Task: estimate the r²SCAN result for α-RhBi2 (-1.5% biaxial strain in the (001) plane).
Answer: longest distance from Rh to its first shell of neighbours 2.792 Å and strain normal to the (001) plane 1.293 %

Q: What does GGA-PBEsol give for LuRhCo in Imma (+1.5% biaxial strain in the (001) plane)?
A: The longest distance from Rh to its first shell of neighbours is 2.996 Å and the strain normal to the (001) plane is -1.547 %.

Q: What does r²SCAN give for RhCu2Al6 in C2/m (at 15 GPa)?
A: The longest distance from Rh to its first shell of neighbours is 2.714 Å and the change in volume is -10.22 %.

Task: estimate the GGA-PBE result for RhPtO4 in Pmmm (+1.2% biaxial strain in the (001) plane).
Answer: longest distance from Rh to its first shell of neighbours 2.030 Å and strain normal to the (001) plane -0.663 %

Q: What does GGA-PBE give for TiRh2CuAl8 in Cmmm?
A: The longest distance from Rh to its first shell of neighbours is 2.731 Å.